Crystal; Symmetry; System; Method; Remark; Result
Zr4RhIr; I422; (110) surface plane, half a layer of Zr termination above Zr; r²SCAN; -; surface energy σ 1.90 J m-2
monoclinic HfO2; P21/c; S on O's site next to interstitial Li; r²SCAN; "S_O–Li_i(+5) may not be converged; a level of S_O–Li_i may be missing"; (5+/3+) thermodynamic transition level above the valence band edge 0.53 eV
cubic strontium tin oxide; -; (100) surface plane, SnO2 termination above SrO and, on the other side, SrO termination above SnO2; r²SCAN; -; "averaged surface energy E_surf 1.25 J m-2; onset of empty surface states below the bulk CB edge 1.16 eV; mean direction-averaged surface stress (tensile positive) 1.9 N/m"
X1 phase yttrium monosilicate; -; (010) surface plane, O termination above Y2O2, from the bulk band edges; HSE06; -; VBM depth below vacuum 7.60 eV
LaSeCl; Pnma; (100) surface plane, Se termination above Cl, from the bulk band edges; r2SCAN+rVV10; -; conduction band minimum below the vacuum level 5.05 eV
MgZnTeSe; R3m; (11-20) surface plane, MgZnTeSe termination above MgZnTeSe; r2SCAN+rVV10; -; surface energy σ 0.52 J m-2
CsKMo3O10; P-1; (001) surface plane, O termination above Cs; r²SCAN; -; surface energy σ 0.16 J m-2
Cu2Al2Se3S; C2; (110) surface, ending in Cu over Se and, on the other side, ending in Se over Al and Se; r²SCAN; -; "averaged surface energy E_surf 0.48 J m-2; mean direction-averaged surface stress (tensile positive) 0.2 N/m"